{"formula": "amorphous gallium zinc oxide with an atomic Ga:Zn ratio of 1:1", "case": "O vacancy holding one H (charge 0; as H on metal; the missing O was bonded to 1 Ga and 2 Zn; nearest metals Ga at 1.7 Å, Zn at 2.0 Å, Zn at 2.1 Å, Ga at 2.9 Å and Zn at 3.3 Å)", "xc": "LAK on r²SCAN geometries", "remark": "not checked against measurements; a learned potential made the glass; it may ionize in a larger cell; this form is never the stable one in HSE06", "standard deviation of the full EPR spectrum due to In, Ga and H hyperfine splittings [mT]": 5.9, "second-moment width √M_2 of the full In, Ga and H ESR hyperfine envelope omitting the nucleus with the largest share of M_2 [mT]": 4.3, "normalized participation ratio of the spin density (~160-atom cell)": 0.040}
{"formula": "amorphous gallium zinc oxide with an atomic Ga:Zn ratio of 2:1", "case": "O vacancy (charge +1; the missing O was bonded to 2 Ga and 1 Zn; nearest metals Ga at 1.7 Å, Zn at 2.3 Å, Ga at 3.1 Å, Ga at 3.3 Å and Ga at 3.4 Å)", "xc": "LAK on r²SCAN geometries", "remark": "not checked against measurements; a learned potential made the glass; it may ionize in a larger cell; this form is never the stable one in HSE06", "standard deviation of the full EPR spectrum due to In, Ga and H hyperfine splittings [mT]": 118.4, "second-moment width √M_2 of the full In, Ga and H ESR hyperfine envelope omitting the nucleus with the largest share of M_2 [mT]": 4.0, "normalized participation ratio of the spin density (~170-atom cell)": 0.029}
{"formula": "amorphous indium gallium oxide with an atomic In:Ga ratio of 1:1", "case": "O vacancy with one H 3.1 Å away (charge 0; as H on metal; the missing O was bonded to 1 In and 2 Ga; the metals nearest to the vacant site are Ga at 1.9 Å, Ga at 2.2 Å, In at 2.2 Å, Ga at 2.6 Å and Ga at 3.5 Å)", "xc": "r2SCAN", "remark": "not checked against measurements; a learned potential made the glass; it may ionize in a larger cell; this form is never the stable one in HSE06", "standard deviation of the full EPR spectrum due to In, Ga and H hyperfine splittings [mT]": 95.4, "second-moment width √M_2 of the full In, Ga and H ESR hyperfine envelope omitting the nucleus with the largest share of M_2 [mT]": 58.8, "normalized participation ratio of the spin density (~180-atom cell)": 0.038}
{"formula": "InGaZnO4 (amorphous, low density, 5.24 g/cm³)", "case": "O vacancy holding one H (charge 0; as H on metal; the missing O was bonded to 2 Ga and 1 Zn; nearest metals Ga at 1.7 Å, Zn at 2.0 Å, Ga at 2.3 Å, Zn at 3.0 Å and Zn at 3.4 Å)", "xc": "LAK on r²SCAN geometries", "remark": "not checked against measurements; a learned potential made the glass; it may ionize in a larger cell; this form is never the stable one in HSE06", "standard deviation of the full EPR spectrum due to In, Ga and H hyperfine splittings [mT]": 155.2, "second-moment width √M_2 of the full In, Ga and H ESR hyperfine envelope omitting the nucleus with the largest share of M_2 [mT]": 41.6, "normalized participation ratio of the spin density (~170-atom cell)": 0.051}
{"formula": "amorphous InGaZnO_x (In/Ga/Zn molar ratio 10/1/1)", "case": "O vacancy holding one H (charge 0; as H on metal; the missing O was bonded to 2 In and 1 Ga; nearest metals Ga at 2.1 Å, In at 2.4 Å, In at 2.8 Å, In at 3.2 Å and In at 3.5 Å)", "xc": "r2SCAN", "remark": "not checked against measurements; a learned potential made the glass; it may ionize in a larger cell; this form is never the stable one in HSE06", "standard deviation of the full EPR spectrum due to In, Ga and H hyperfine splittings [mT]": 618.1, "second-moment width √M_2 of the full In, Ga and H ESR hyperfine envelope omitting the nucleus with the largest share of M_2 [mT]": 30.2, "normalized participation ratio of the spin density (~180-atom cell)": 0.033}
{"formula": "amorphous InGaZnO_x (In/Ga/Zn molar ratio 1/1/2)", "case": "O vacancy with one H 4.0 Å away (charge 0; as H on metal; the missing O was bonded to 2 In and 2 Zn; the metals nearest to the vacant site are Ga at 1.8 Å, In at 2.0 Å, Zn at 2.1 Å, Zn at 2.8 Å and Zn at 3.3 Å)", "xc": "HSE06 on r²SCAN geometries", "remark": "not checked against measurements; a learned potential made the glass; this form is never the stable one in HSE06", "standard deviation of the full EPR spectrum due to In, Ga and H hyperfine splittings [mT]": 83.2, "second-moment width √M_2 of the full In, Ga and H ESR hyperfine envelope omitting the nucleus with the largest share of M_2 [mT]": 33.8, "normalized participation ratio of the spin density (~160-atom cell)": 0.057}
{"formula": "amorphous gallium zinc oxide with an atomic Ga:Zn ratio of 1:5", "case": "O vacancy holding one H (charge 0; as H on metal; the missing O was bonded to 5 Zn; nearest metals Zn at 2.0 Å, Zn at 2.2 Å, Zn at 2.2 Å, Zn at 2.4 Å and Zn at 2.5 Å)", "xc": "r2SCAN", "remark": "not checked against measurements; a learned potential made the glass; it may ionize in a larger cell; this form is never the stable one in HSE06", "standard deviation of the full EPR spectrum due to In, Ga and H hyperfine splittings [mT]": 3.0, "second-moment width √M_2 of the full In, Ga and H ESR hyperfine envelope omitting the nucleus with the largest share of M_2 [mT]": 2.3, "normalized participation ratio of the spin density (~150-atom cell)": 0.077}